crystal & symmetry & case & method & remark & magnetic moment per atom [Bohr magnetons per atom] \\
\hline
EuAgSeF & - & thin (101)-oriented layer, about 11 Å thick & HSE12s & - & 1.75 \\
Co$_{3}$Ni & I4/mmm, no. 139 & (100) facet, 7.0 Å film & BLYP & - & 1.47 \\
Co$_{3}$PtNi$_{2}$ & I4$_{1}$/amd, no. 141 & (001) facet, 15.8 Å film & SOGGA & - & 1.17 \\
Co$_{2}$Cu$_{2}$Al & I4/mmm, no. 139 & - & HSE06 & doubtful: the run may have ended in a false, metastable or unconverged electronic or spin state & 0.61 \\